Calculated properties

## TiSi [Pnma], rearranged defect that replaces one Ti with B
DFT-PBEsol results
remark: not checked against measurements
formation energy relative to that of interstitial B next to a vacancy of Ti: -0.43 eV